the aqueous cleavage of the Si-F bond of Si(OH)3-F by water (3 further explicit waters, in pure water, associative path) was studied in DLPNO-CCSD(T)/CBS//B3LYP-D4 plus ωB97M-V/SMD solvation (remark: this method missed its lab check), where its Gibbs energy of the reactant complex relative to the separated reactants (25 °C) equals 10.7 kJ/mol, its Gibbs energy of the first transition state relative to the separated reactants (Si-O forms and 2 H transfers, 25 °C) equals 70.9 kJ/mol, its Gibbs energy of the intermediate relative to the separated reactants (adduct, 25 °C) equals 55.9 kJ/mol, its Gibbs energy of the second transition state relative to the separated reactants (Si-F breaks, 25 °C) equals 88.1 kJ/mol and its Gibbs energy of the product complex relative to the separated reactants (25 °C) equals 35.7 kJ/mol.

Within r2SCAN-D4//PBE0-D3(BJ), the gas-phase reaction SnH2(OMe2) → SnH2 + Me2O (remark: not checked against measurements) is found to have a bond dissociation enthalpy at 298 K of 68.2 kJ/mol.

Within ωB97M-V//ωB97X-D3(BJ), the gas-phase dissociative ionization e⁻ + SiMe3(CH2tBu) → SiMe2(CH2tBu)⁺ + CH3 + 2 e⁻ (remark: not checked against measurements) is found to have a thermochemical threshold energy at 0 K of 9.72 eV.

An O atom (bonded to 2 In and 1 Ga at 1.91 to 2.16 Å) in amorphous 4:2:3 indium-gallium-zinc oxide (defect-free, quenched sample 4) was studied in HSE06 on r2SCAN geometries (remark: such values missed their lab check; a learned potential made the glass), where its quadrupole coupling C_Q of ¹⁷O equals 4.05 MHz.

Within r²SCAN, P trapped at a vacancy of Al in copper dialuminide (CuAl2) (space group I4/mcm) (P next to 2 Cu and 4 Al) is found to have a vibrational energy ħω of P in the fixed host (lowest of three modes) of 26 meV, a vibrational energy ħω of P in the fixed host (middle of three modes) of 31 meV and a vibrational energy ħω of P in the fixed host (highest of three modes) of 35 meV.

Within ωB97X-D3(BJ), gaseous MoClBr2⁺ (triplet, cation of: dibromochloromolybdenum) is found to have a harmonic wavenumber (mode 1 of 6 in ascending order) of 16 cm-1, a harmonic wavenumber (mode 2 of 6 in ascending order) of 37 cm-1, a harmonic wavenumber (mode 3 of 6 in ascending order) of 88 cm-1, a harmonic wavenumber (mode 4 of 6 in ascending order) of 317 cm-1, a harmonic wavenumber (mode 5 of 6 in ascending order) of 372 cm-1 and a harmonic wavenumber (mode 6 of 6 in ascending order) of 499 cm-1.

Within RPBE//rev-vdW-DF2, the reaction Rh(hfac)* + H* → Rh* + Hhfac* on Rh(211) (Hhfac: hexafluoroacetylacetone (enol), hfac: hexafluoroacetylacetonate) (remark: the saddle is only one stage's, and another may be higher; DFT didn't follow the whole path) is found to have an activation barrier from the separately adsorbed reactants of 1.05 eV.

Within r2SCAN+rVV10, the etch step *Al + *OH + HF(g) + NH3(g) → *Al-F + H2O(g) + NH3(g) (HF turning OH into H2O, with NH3 as the proton's relay) on amorphous Al2O3 with a surface OH concentration of 7.2 × 10¹⁴ cm⁻² (1.11 nm² cell) (remark: one patch of a glass that a learned potential made; the surface is metastable, as it has a lower form) is found to have a length of the new Al-F bond in the product of 1.66 Å.